With r2SCAN+rVV10, we obtain for a shorted thin-film capacitor of wurtzite-structured GaN(0001) with C-terminated TiC(111) as top and bottom electrodes (slab spanning 8 cation planes, NaCl-structure TiC constrained to the film's in-plane lattice, one domain) (remark: not checked against measurements; an interface reacted; a band edge is near the Fermi level in r2SCAN+rVV10, so carriers may spill into the film) an out-of-plane polarization in the film's middle as a share of the bulk's of 103 %.
With r2SCAN+rVV10, we obtain for a shorted capacitor of tetragonal (P4mm) PbTiO3 (001) between Pt(001) electrodes (17 cation planes thick, ending in PbO, fcc Pt strained to fit the film, abrupt single-domain model) (remark: not checked against measurements) an out-of-plane polarization in the film's middle as a share of the bulk's of 97 %.
With r2SCAN+rVV10, we obtain for ferroelectric orthorhombic (Pca2_1) Hf₀.₅Zr₀.₅O₂(001) sandwiched between short-circuited Si-terminated CoSi₂(001) electrodes (8 cation planes thick, ordered alloy, fluorite-type CoSi2 strained to fit the film, abrupt single-domain model, polarization counted from cubic fluorite, with 1 O removed for each outermost cation at its top interface, polarized toward the top interface) (remark: not checked against measurements; the electrode is strained by up to 5.1%) an out-of-plane polarization in the film's middle as a share of the bulk's of 82 %.
With r2SCAN+rVV10, we obtain for a shorted capacitor of polar (Pca21) HfO2 (001) between Al(111) electrodes (8 cation planes thick, fcc Al strained to fit the film, abrupt single-domain model, polarization counted from cubic fluorite) (remark: not checked against measurements; the electrode is strained by up to 7.3%) an out-of-plane polarization in the film's middle as a share of the bulk's of 103 %.
With r2SCAN+rVV10, we obtain for a shorted thin-film capacitor of wurtzite-structured Ga₀.₆₇Sc₀.₃₃N(0001) with N-terminated NbN(111) as top and bottom electrodes (single-domain film of 8 cation layers, zigzag-chain ordering of the minority cation, abrupt interfaces, rocksalt NbN coherently strained to the film) (remark: not checked against measurements; the electrode is strained by up to 6.2%; an electrode reconstructed) an out-of-plane polarization in the film's middle as a share of the bulk's of 99 %.
With r2SCAN+rVV10, we obtain for an MFM capacitor at V = 0 (film: Pca21 HfO₂ (111), both electrodes: WN (0001) with N termination) (6 cation layers thick, NiAs-type WN strained to match the film, abrupt interfaces, single domain, polarization referenced to cubic fluorite) (remark: not checked against measurements; the electrode is strained by up to 5.0%; an electrode reconstructed) an out-of-plane polarization in the film's middle as a share of the bulk's of 122 %.
With r2SCAN+rVV10, we obtain for a shorted capacitor of tetragonal (P4mm) PbZr0.5Ti0.5O3 (001) between SrO-ended SrRuO3(001) electrodes (17 cation planes thick, ending in (Zr,Ti)O2, ordered alloy, cubic perovskite SrRuO3 strained to fit the film, abrupt single-domain model) (remark: not checked against measurements; a band edge is near the Fermi level in r2SCAN+rVV10, so carriers may spill into the film) an out-of-plane polarization in the film's middle as a share of the bulk's of 80 %.
Calculations on a short-circuited metal-insulator-metal stack (metal: Pt(111), insulator: wurtzite Al₀.₆₇Sc₀.₃₃N(0001)) (8 cation planes thick, ordered alloy with zigzag chains of the rarer cation, fcc Pt strained to fit the film, abrupt single-domain model, with 1/3 N added for each outermost cation at its top interface, polarized toward the top interface) with r2SCAN+rVV10 (remark: not checked against measurements) yield an out-of-plane polarization in the film's middle as a share of the bulk's of 101 %.
With r2SCAN+rVV10, we obtain for a shorted capacitor of tetragonal (P4mm) PbTiO3 (001) between V(001) electrodes (17 cation planes thick, ending in TiO2, bcc V strained to fit the film, abrupt single-domain model) (remark: not checked against measurements; the electrode is strained by up to 7.9%; carriers spilled into the film in r2SCAN+rVV10, so barriers and fields reflect a pinned band edge, not the interface) an out-of-plane polarization in the film's middle as a share of the bulk's of 96 %.
With r2SCAN+rVV10, we obtain for a shorted capacitor of wurtzite AlN (0001) between Al(001) electrodes (8 cation planes thick, fcc Al strained to fit the film, abrupt single-domain model) (remark: not checked against measurements; an electrode reconstructed) an out-of-plane polarization in the film's middle as a share of the bulk's of 100 %.
With r2SCAN+rVV10, we obtain for t-KNbO₃(001) (space group P4mm) between TiC(001) electrodes in short circuit (17 cation planes thick, ending in NbO2, rock-salt TiC strained to fit the film, abrupt single-domain model) (remark: not checked against measurements; the electrode is strained by up to 8.1%; carriers spilled into the film in r2SCAN+rVV10, so barriers and fields reflect a pinned band edge, not the interface) an out-of-plane polarization in the film's middle as a share of the bulk's of 80 %.
Calculations on WZ Al₀.₆₇Sc₀.₃₃N(0001) between B-terminated TiB₂(0001) plates with no voltage across them (monodomain layer 8 cation planes thick, lower-fraction cation ordered into zigzag chains, abrupt junctions, TiB₂ (AlB₂ prototype) strained to be commensurate with the layer) with r2SCAN+rVV10 (remark: not checked against measurements; the electrode is strained by up to 6.8%; an electrode reconstructed) yield an out-of-plane polarization in the film's middle as a share of the bulk's of 108 %.